DFT results

Rb2AsOF5 in I4mm by SevenNet-l3i5 (machine-learned potential) -> elastic stiffness c44 6.60 GPa, ν (Hill average) 0.301, aggregate compressional wave velocity VP 2.552 km/s, transverse wave speed cT in a polycrystalline solid 1.363 km/s, Debye temperature derived from elastic moduli 169.8 K
MgLaCu2Al in I-4m2 by PET-OMat-S (machine-learned potential) -> elastic stiffness c44 31.75 GPa, ν (Hill average) 0.382
Ba3SrTa2O9 in P-3m1 by DFT (r2SCAN) -> elastic stiffness c44 67.59 GPa, ν (Hill average) 0.269, aggregate compressional wave velocity VP 5.133 km/s, transverse wave speed cT in a polycrystalline solid 2.885 km/s, Debye temperature derived from elastic moduli 382.6 K
BaCoRhGe2 in I-4m2 by PET-OMat-S (machine-learned potential) -> elastic stiffness c44 40.59 GPa, ν (Hill average) 0.267, aggregate compressional wave velocity VP 3.885 km/s, transverse wave speed cT in a polycrystalline solid 2.189 km/s, Debye temperature derived from elastic moduli 262.1 K
Cd2HgSTe2 in I-4m2 by DFT-PBEsol -> elastic stiffness c44 20.33 GPa, ν (Hill average) 0.361, aggregate compressional wave velocity VP 3.225 km/s, transverse wave speed cT in a polycrystalline solid 1.505 km/s, Debye temperature derived from elastic moduli 160.7 K
MgSnBi2 in I-42d by DFT-PBEsol -> elastic stiffness c44 14.85 GPa, ν (Hill average) 0.354
ZrNb2CN2 in P-3m1 by PET-OMat-S (machine-learned potential) -> elastic stiffness c44 149.3 GPa, ν (Hill average) 0.292, aggregate compressional wave velocity VP 7.298 km/s, transverse wave speed cT in a polycrystalline solid 3.956 km/s, Debye temperature derived from elastic moduli 581.1 K
CaFe2SiP in I4mm by PET-OMat-S (machine-learned potential) -> elastic stiffness c44 86.29 GPa, ν (Hill average) 0.181, aggregate compressional wave velocity VP 6.588 km/s, transverse wave speed cT in a polycrystalline solid 4.110 km/s, Debye temperature derived from elastic moduli 550.0 K
Sc3RuCoAl3Ga in P-6 by MACE-MPA-0 (machine-learned potential) -> elastic stiffness c44 75.70 GPa, highest Γ-point phonon frequency of the simulation cell 317.8 1/cm, alloy formation enthalpy from the P-6 parent compounds Sc3RuCoGa4 and Sc3RuCoAl4 -34.55 meV/atom, ν (Hill average) 0.272, aggregate compressional wave velocity VP 6.086 km/s, transverse wave speed cT in a polycrystalline solid 3.407 km/s
RuZn2Si in P63/mmc by DFT-PBEsol -> elastic stiffness c44 62.93 GPa, ν (Hill average) 0.342, aggregate compressional wave velocity VP 5.455 km/s, transverse wave speed cT in a polycrystalline solid 2.673 km/s, Debye temperature derived from elastic moduli 367.4 K
WCo8 in I4/mmm by MACE-MPA-0 (machine-learned potential) -> elastic stiffness c44 153.6 GPa, ν (Hill average) 0.276, aggregate compressional wave velocity VP 5.890 km/s, transverse wave speed cT in a polycrystalline solid 3.277 km/s, Debye temperature derived from elastic moduli 485.1 K
K4InBr5 in I4/m by PET-OMAD-S (machine-learned potential) -> elastic stiffness c44 4.17 GPa, ν (Hill average) 0.298, aggregate compressional wave velocity VP 2.838 km/s, transverse wave speed cT in a polycrystalline solid 1.523 km/s, Debye temperature derived from elastic moduli 154.9 K